First-principles data

Q: What does HSE06 hybrid DFT give for Zn on Al's site next to Zn on Al's site in alpha-Al2O3 (space group R-3c) (charge +1, spin 3/2, about C1 symmetry, nucleus: O with 3 Al at 1.88 to 2.01 Å and 1 Zn at 2.08 Å, 2.78 Å from the atom with the most spin) (remark: the ground state is unsure)?
A: The isotropic ¹⁷O HFCC is -11.9 MHz, the ¹⁷O anisotropic hfi parameter (A∥ − a)/2 is -18.1 MHz, the e²qQ/h for ¹⁷O is -5.61 MHz, the quadrupole asymmetry parameter is 0.42, the spin density integrated over the atom's Voronoi cell is 0.327 electrons and the s contribution to the site's PAW-sphere spin magnetisation is 0.007 electrons.

Q: What does DD-PBE0 on HSE06 geometries give for substitutional Mg on the Hf site complexed with substitutional Mg on the Hf site in hafnium oxide (HfO2) (space group Pca21, orthorhombic) (charge -1, spin 1/2, about C1 symmetry, nucleus: O with 3 Hf at 2.12 to 2.21 Å and 1 Mg at 2.16 Å, 2.99 Å from the atom with the most spin) (remark: this charge is never the stable one; the electron may be partly the host's own)?
A: The isotropic ¹⁷O HFCC is -3.31 MHz, the ¹⁷O anisotropic hfi parameter (A∥ − a)/2 is -3.89 MHz, the e²qQ/h for ¹⁷O is 1.21 MHz and the spin density integrated over the atom's Voronoi cell is 0.021 electrons.